First-principles data

According to DFT (r2SCAN), amorphous Ge15Sb10Se51Te24 (remark: a learned potential made the glass) has a zero-frequency dielectric constant of 15.6.